Calculations on Y4MnFe3O12 (P2_1/c, #14) with HSE06 yield a calculated electronic band gap of 2.18 eV.

Calculations on GeTeSe (Pbcn, #60) with r2SCAN+rVV10 yield a calculated electronic band gap of 0.60 eV.

With HSE06, we obtain for SrCa2LaNiFeNb2O12 (Cc, #9) a calculated electronic band gap of 2.58 eV.

With r2SCAN+U, we obtain for BaLa2MnO6 (Cm, #8) a calculated electronic band gap of 1.42 eV.

Calculations on Hf2TaC2N (Immm, #71) with r²SCAN yield a calculated electronic band gap of 0.00 eV.

Calculations on AuTiO3 (Cmmm, #65) with HSE06 yield a calculated electronic band gap of 0.00 eV.

With r²SCAN, we obtain for Hg3Cd4Te6I2 (Cm) a calculated electronic band gap of 0.96 eV.

With r²SCAN, we obtain for HoCu4Au (F-43m, #216) (remark: 4f levels left out) a calculated electronic band gap of 0.00 eV.